Simulation summary

PBE+D3(BJ) gives Br substituting for Te (site 2 of 3) in Ga4Te3Se [P3m1] (1 in 12) (remark: doubtful) a substitution energy E$_{sub}$ of 0.0 eV.
r²SCAN+D4+SOC predicts that a Cu$_{\mathrm{Hg}}$ center in cubic HgTe [No. 216] (1 of 16 replaced) (remark: doubtful: it includes the strain energy of another functional's geometry) has a substitution energy E$_{sub}$ of 0.4 eV.
PET-OMat-S (machine-learned potential) gives Te substituting for Se (next to 3 W) in TaWS3Se [P3m1] (1 in 6) (remark: doubtful: it includes the strain energy of another functional's geometry) a substitution energy E$_{sub}$ of 0.7 eV.
DFT (LDA) gives Cu substituting for Ni in CoNiSi4 [R-3m] (1 in 4) (remark: doubtful: it includes the strain energy of another functional's geometry) a substitution energy E$_{sub}$ of 2.0 eV.
DFT (PBE) gives a Bi$_{\mathrm{Si}}$ center (next to 2 Ge and 2 Si) in ordered Si$_{0.75}$Ge$_{0.25}$ [No. 115] (1 of 24 replaced) (remark: doubtful: it includes the strain energy of another functional's geometry) a substitution energy E$_{sub}$ of 1.5 eV.
PET-OMat-S (machine-learned potential) gives Se substituting for As (site 3 of 5) in In4GaAs5 [R3m] (1 in 20) a substitution energy E$_{sub}$ of -0.4 eV.
DFT (PBEsol) predicts that an In$_{\mathrm{Sn}}$ center in ZnSnO$_3$ [No. 155] (1 of 8 replaced) has a substitution energy E$_{sub}$ of 2.0 eV.
DFT (LDA) predicts that a C$_{\mathrm{N}}$ center (site 2 of 3) in ordered Sc$_{0.75}$Al$_{0.25}$N [No. 47] (+0.75% (100) biaxial strain ({110} of the parent cubic lattice), 1 out of 16 replaced) (remark: doubtful: it includes the strain energy of another functional's geometry) has a substitution energy E$_{sub}$ of 4.8 eV.
DFT (PBE) gives a Mg$_{\mathrm{In}}$ center (site 4 of 4) in In$_2$AlSb$_3$ [No. 156] (1 of 12 replaced) (remark: doubtful: it includes the strain energy of another functional's geometry) a substitution energy E$_{sub}$ of -0.1 eV.
revPBE predicts that an Y$_{\mathrm{Hf}}$ center in Hf$_3$GeO$_8$ [No. 215] (1 of 6 replaced) (remark: doubtful: it includes the strain energy of another functional's geometry) has a substitution energy E$_{sub}$ of 1.8 eV.
optB88-vdW predicts that a Na$_{\mathrm{K}}$ center in KO$_4$Br [No. 88] (1 of 4 replaced) (remark: doubtful: it includes the strain energy of another functional's geometry) has a substitution energy E$_{sub}$ of 0.7 eV.
vdW-DF-C09 gives Sb substituting for Mo (site 3 of 3) in WMo3S7Te [P3m1] (1 in 9) (remark: doubtful: it includes the strain energy of another functional's geometry) a substitution energy E$_{sub}$ of 4.4 eV.
DFT (LDA) gives a vanadium substitutional on W in ordered W$_{0.5}$Mo$_{0.5}$S$_2$ [No. 187] (1 of 4 replaced) (remark: doubtful: it includes the strain energy of another functional's geometry) a substitution energy E$_{sub}$ of -0.2 eV.
DFT (r2SCAN) gives an Al$_{\mathrm{Cd}}$ center (next to 4 Br and 2 S) in CdSbS$_2$Br [No. 12] (1 of 6 replaced) a substitution energy E$_{sub}$ of 0.1 eV.
DFT (PBEsol) gives Al substituting for Ge (next to 3 Ge and 1 Si) in Ge3Si2C [P3m1] (1 in 12) a substitution energy E$_{sub}$ of 0.3 eV.
DFT (r2SCAN) gives a B$_{\mathrm{Si}}$ center (site 2 of 2) in ordered Ge$_{0.5}$Si$_{2.5}$N$_4$ [No. 82] (1 of 10 replaced) (remark: doubtful: it includes the strain energy of another functional's geometry) a substitution energy E$_{sub}$ of 2.9 eV.